Simulation summary

Q: What does r2SCAN meta-GGA give for rhombohedral Ba$_{6}$Ni$_{5}$O$_{15}$ (R32, no. 155)?
A: The V/N is 13.9 Å³ per atom.

Q: What does PET-OMat-S (machine-learned potential) give for tetragonal Sc$_{2}$Rh$_{4}$SnGe (P4/nmm, no. 129)?
A: The V/N is 16.0 Å³ per atom.